First-principles data

With r2SCAN meta-GGA, we obtain for Sn9As6OS2 (Cm, no. 8) a mass per unit volume of 5.98 g/cm3, a decomposition energy (negative if stable) of 105 meV per atom, a cohesive energy per atom of 3.28 eV atom⁻¹ and a DOS at the Fermi level of 0.08 per eV per atom.
With r2SCAN meta-GGA, we obtain for Ag3CrF6 (R-3c, no. 167) a mass per unit volume of 5.61 g/cm3, a decomposition energy (negative if stable) of 31 meV per atom and a cohesive energy per atom of 3.68 eV atom⁻¹.